Computed values

* AlGa$_3$As$_2$P$_2$ (Pmm2): M06 calculated minimum direct energy gap 2.609 eV